MnSn2F6 (space group P2_1/c, no. 14) | DFT-PBEsol | largest atomic moment: 4.12 μB | magnetisation: 0.00 T | lead of parallel spins over the best other order: -2 meV per magnetic atom